First-principles data

DFT (LDA) run on Ga₆P₅Sb in Cm finished: reciprocal of the direction-averaged inverse hole effective mass = 0.167 m_0
hybrid DFT (HSE06) run on Ti2Ir9Ni in P4/mmm, neutral Ir-on-Ti antisite, 48-atom cell finished: near-Fermi-level density of states (DOS, window half-width ≈ 0.4 eV) = 0.633 states/eV per atom
LAK run on AlNbO4 in C2/c, (110) surface, 8.6 Å film finished: EA = 3.8 eV
PET-OMat-S (machine-learned potential) run on Sc₃Ru₂Au in P4/mmm, neutral interstitial C atom, 24-atom supercell, elemental reference states finished: energy of formation = 0.5 eV
DFT (r2SCAN) run on ordered W₀.₅Mo₀.₅S₀.₅Te₁.₅ in P3m1, neutral S on the Te site (site 6 of 6), 48-atom supercell, elemental reference states (remark: doubtful: it includes the strain energy of another functional's geometry) finished: energy of formation = -1.2 eV
r2SCAN+D3(BJ) run on Ga₂S₂Te in I4₁md, Te-site Cl, site fraction 1/6 (remark: doubtful: it includes the strain energy of another functional's geometry) finished: substitutional energy = 0.4 eV
MACE-MPA-0 (machine-learned potential) run on Ge₃SiC in Cm finished: G_Hill = 37.06 GPa, E_VRH = 99.45 GPa, polycrystalline Poisson's ratio ν (Hill average) = 0.342, Vickers hardness HV from an empirical formula = 5.597 GPa, vL (polycrystal) = 5.588 km s⁻¹, transverse sound velocity vt of the polycrystalline aggregate = 2.741 km s⁻¹
PET-OMAD-S (machine-learned potential) run on CuSiP₂ in I-42d finished: G_Hill = 16.55 GPa, E_VRH = 47.07 GPa, C11 = 112.8 GPa, C12 = 105.7 GPa, C13 = 87.12 GPa, C33 = 120.2 GPa
DFT (r2SCAN) run on Ba₆IrO₂ in C2/m, Ba-site La (next to 3 O), site fraction 1/18 finished: near-Fermi-level density of states (DOS, window half-width ≈ 0.4 eV) = 0.682 states/eV per atom
DFT (PBEsol) run on Pd12NiSn3 in P4/mmm, neutral N interstitial, 32-atom cell, from the pure elements finished: energy of formation = 0.7 eV
hybrid DFT (HSE06) run on Ba3Mg2Cu2Sb4 in P-3m1 finished: calculated maximum bandgap in the neighbourhood of the Fermi energy = 0.738 eV, calculated gap between the highest occupied and lowest unoccupied levels = 0.738 eV
hybrid DFT (HSE06) run on Y2Sb in I4/mmm, (100) surface, 4.4 Å film (remark: doubtful: it includes the strain energy of another functional's geometry) finished: surface energy γ = 1.0 J m-2
DFT (r2SCAN) run on Sc₃AgAl₃Ge₂ in P-62m finished: calculated energy band gap = 0.0 eV
GAM run on Au₂CuSn₄ in C2/m finished: near-Fermi-level density of states (DOS, window half-width ≈ 0.2 eV) = 0.344 states/eV per atom
BEEF-vdW run on CrWN₂(11-20) surface in R3m, 8.5 Å thick film (remark: not the ground state) finished: near-Fermi-level density of states (DOS, window half-width ≈ 0.2 eV) = 0.482 states/eV per atom, spin polarization around the Fermi energy = 15.96 %, highest spin moment of any atom = 3.452 Bohr magnetons
r2SCAN+SOC run on NbWMo₄(010) surface in Cmm2, 8.9 Å thick film finished: near-Fermi-level density of states (DOS, window half-width ≈ 0.2 eV) = 0.780 states/eV per atom